- 5-atom Ir cluster on TiN(111), with a full layer of O in the places of the next N, and H on one O in three, most stable structure that is 3D or stands on the surface: r2SCAN+rVV10 (remark: the program warned about an electronic state; an idealized termination) shortest Ir-Ir distance within the cluster 2.33 Å, shortest distance to a surface O atom 2.05 Å, net Bader charge on the cluster 0.44 e, net Hirshfeld spin moment on the cluster 3.7 μB, adhesion energy against the free cluster frozen in this shape (positive if bound) 3.68 eV